BaS2O7 (space group P-1), N on O's site, site 2i at 0.17 0.52 0.83, in the growth that favours it most by r²SCAN with HSE06 band edges => formation energy in the +1 charge state with the Fermi level at the valence band maximum 2.79 eV, formation energy in the 0 charge state with the Fermi level at the valence band maximum 3.22 eV, formation energy in the -1 charge state with the Fermi level at the valence band maximum 5.73 eV
Al₄B₆O₁₅ (space group R3), Va_O defect, site 9b at 0.07 0.68 0.26 by r²SCAN with HSE06 band edges (remark: further charges may be stable) => number of unpaired spins in charge state +2 0.00, number of unpaired spins in charge state +1 1, number of unpaired spins in charge state 0 0.00, number of unpaired spins in charge state -2 0.00
rhombohedral LiTaO₃, Brᵢ diffusion, singly negative by HSE06 (remark: In r2SCAN another form that isn't compact lies up to 0.5 eV below the one that the barrier counts from; The lowest form's or the saddle's largest moves, in the smaller cell and then in HSE06, add up to over 0.8 Å, so HSE06's value is less sure) => ΔE_m for 3D migration 1.17 eV
Tb3CuSnS7 (space group P63), Nd on Tb's site, in the growth that favours it most by r²SCAN with HSE06 band edges (remark: further charges may be stable) => formation energy in the +2 charge state with the Fermi level at the valence band maximum 0.49 eV, formation energy in the +1 charge state with the Fermi level at the valence band maximum -0.16 eV, formation energy in the 0 charge state with the Fermi level at the valence band maximum 0.01 eV
Hf3Fe2Si3 (space group Cmcm), (010) surface, ending in 2 Hf over 2 Si by r2SCAN => electron work function 3.8 eV
MgMo₃S₄ (space group P-1), Va_S defect, site 2i at 0.4 0.21 0.14 by DD-RSH-CAM => acceptor level (0/-) above E_v 1.35 eV, acceptor level (0/-) below E_c 0.53 eV, double acceptor level (-/2-) above E_v 1.84 eV, double acceptor level (-/2-) below E_c 0.03 eV
Sr₂InAlS₅ (010) (space group Cmc2₁), outermost layer InS, subsurface S, from the bulk band edges by HSE06 => electron affinity χ 3.6 eV
BaPdS₂ (130) (space group Cmcm), outermost layer S, subsurface BaS by r²SCAN+rVV10 => energy of occupied surface states above the valence band maximum 0.30 eV, half the trace of the surface stress tensor (tensile positive) 0.2 N/m